DFT results

Al1 Ga4 N5 (space group P-4m2) | DFT (r2SCAN) | electronic contribution to the dielectric constant 5.19; vs measured: Al0.2Ga0.8N (alloy, P63mc): electronic permittivity 4.77 (film, in the basal plane, strained on GaN, infrared reflectance fit)